β-zirconium monosilicide, partner: GaN(10-10), face: (0 1 0) by r2SCAN+rVV10 with HSE06's edges -> Schottky barrier E_C − E_F at the junction with GaN(10−10) (r2SCAN+rVV10, HSE06-corrected band edges) 1.39 eV, Schottky barrier E_F − E_V at the junction with GaN(10−10) (r2SCAN+rVV10, HSE06-corrected band edges) 1.86 eV
LuTc2SiC [Immm, no. 71] by r2SCAN+rVV10 with HSE06's edges -> Schottky barrier E_C − E_F at the junction with GaN(10−10) (r2SCAN+rVV10, HSE06-corrected band edges) 1.46 eV, Schottky barrier E_F − E_V at the junction with GaN(10−10) (r2SCAN+rVV10, HSE06-corrected band edges) 1.78 eV
intermetallic PdInSn [Fmmm, no. 69] by r2SCAN+rVV10 with HSE06's edges -> Schottky barrier E_C − E_F at the junction with GaN(10−10) (r2SCAN+rVV10, HSE06-corrected band edges) 1.73 eV, Schottky barrier E_F − E_V at the junction with GaN(10−10) (r2SCAN+rVV10, HSE06-corrected band edges) 1.52 eV
intermetallic Pt3InSn [R-3m, no. 166], partner: GaN(10-10) by r2SCAN+rVV10 with HSE06's edges -> Schottky barrier E_C − E_F at the junction with GaN(10−10) (r2SCAN+rVV10, HSE06-corrected band edges) 1.84 eV, Schottky barrier E_F − E_V at the junction with GaN(10−10) (r2SCAN+rVV10, HSE06-corrected band edges) 1.41 eV